We ran r2SCAN on r2SCAN+rVV10 geometries on a C atom (in C8H10O2Ru; bonded to O and Ru, and to Pt of the surface; one of 2 alike) of the adsorbed product of the step Ru(dmbd)(CO)3 → Ru(dmbd)(CO)2* + CO* (dmbd = 2,3-dimethylbutadiene) on Pt(111) surface with a 1/4 ML (2×2) oxygen overlayer in fcc hollow sites (areal coverage of 0.94 per square nanometer) (remark: the program warned about the relaxation's electronic state; the product may have lower forms) and found that its ground-state q_Bader(C) is 0.91 e, its Q_Bader of C (final state, incl. core-hole charge) is 0.21 e, its change in adsorbate Bader electron population from the ground state to the core-hole state (overestimates electron transfer) is 1.00 and its range of initial-state C 1s core-level shifts among like atoms (max − min) is 0.35 eV.

We ran DFT (r2SCAN) on interstitial H in amorphous In-Ti oxide (In:Ti = 5:1) (155-atom sample no. 3, Fermi level at the conduction band minimum, against ½H2) (remark: a learned potential made the glass; the activation energy is too high, to judge by measurements on In-Ga-Zn oxides) and found that its formation plus migration energy for long-range diffusion, from the lowest-energy site, charge state +1 is 0.20 eV.

When Mg(Ga)-H(i) in ZB GaAs (charge -1, spin 1/2, about Cs symmetry, nucleus: Ga with 4 As at 2.41 to 2.47 Å, 4.86 Å from the atom with the most spin) is calculated with PBEsol on HSE06 geometries (remark: this charge is never the stable one; not fully relaxed; the isotropic part lacks core polarization), the A_iso(⁶⁹Ga) is 220 MHz and the b(⁶⁹Ga) (axial hf term, A∥ = a + 2b) is 3.94 MHz.

When an extra He atom in amorphous Ru50Ta50 (mean over cells, without zero-point energy) is calculated with PBEsol on rescaled r2SCAN geometries (remark: not checked against measurements; for H in metallic glasses such barriers are mostly above the measured ones; a learned potential made the glass), the apparent activation energy of He permeation per atom, gas-phase reference is 3.91 eV.